Computed values

With DFT (r2SCAN), we obtain for orthorhombic antimony selenide (Pnma) a calculated min. direct gap of 1.114 eV. As measured, it has a smallest direct gap of 1.17 eV (orthorhombic, 298 K).
With ωB97X, we obtain for C₂₂Cl₁₄ (C2/m) a calculated min. direct gap of 6.690 eV.
With hybrid DFT (HSE06), we obtain for Ta₂Sn₃S₆Se₄ (P3m1) a density of states N(E) averaged over approximately EF ± 0.4 eV of 0.213 states/eV per atom.
Calculations on Sc₃AlSe₃S₃ (R3) with mBJ yield a calculated energy gap of 1.83 eV.
Calculations on RbCoGaF₆ (P3̄1m) with MGGAC yield a magnetic moment per atom of 0.36 Bohr magnetons per atom.
With DFT (r2SCAN), we obtain for Ru₃Ge (Fm3̄m) (remark: doubtful) a frequency of the lowest Γ-point optical mode (negative values denote imaginary frequencies) of 174.2 1/cm.
With DFT (r2SCAN), we obtain for MgLa₄Ag₂Zn (R3̄m) an elastic tensor component C33 of 78.32 GPa, an elastic tensor component C44 of 10.85 GPa, a VRH Poisson's ratio of 0.378, a polycrystalline longitudinal sound velocity of 3.166 km s⁻¹, an aggregate shear-wave velocity VS of 1.404 km s⁻¹ and a Debye temperature from elastic constants of 154.7 K.
With MACE-MPA-0 (machine-learned potential), we obtain for Mg3Be4STe6 (R3m) an E_form of -0.61 eV per atom.
With hybrid DFT (HSE06), we obtain for ZrTi₅AlSb₂ (Amm2) a density of states N(E) averaged over approximately EF ± 0.2 eV of 0.228 states/eV per atom.
Calculations on Sc5RuAu4 (P4/mmm) with hybrid DFT (HSE06) (remark: doubtful: it includes the strain energy of another functional's geometry) yield an E_form of -0.86 eV per atom.
Calculations on LiLuRhSb (F-43m) (on the lattice of LiScRhSb) with r2SCAN+rVV10 yield a calculated energy gap of 0.99 eV.
With HSE03+SOC, we obtain for SrCaPd2Al4Si2 (C2) (+2.4% biaxial strain in the (100) plane, other dimensions held) a calculated energy gap of 0.00 eV.
Calculations on CH₂ClI (Pna2₁) with HSE06+D3(BJ) yield a calculated min. direct gap of 4.692 eV and a hole effective mass mh* harmonically averaged over directions of 2.530 m_0.
With DFT (LDA), we obtain for IrRu₃ (Pm3̄m) a density of states N(E) averaged over approximately EF ± 0.2 eV of 0.879 states/eV per atom and an average Fermi velocity of 6.615 10⁵ m/s.
With DFT-PBEsol, we obtain for K₂TiN₂ (P3̄m1) a frequency of the lowest Γ-point optical mode (negative values denote imaginary frequencies) of 95.54 1/cm.
Calculations on La3Pb7 (Cmmm) with DFT-PBEsol yield an E_form of -0.50 eV per atom.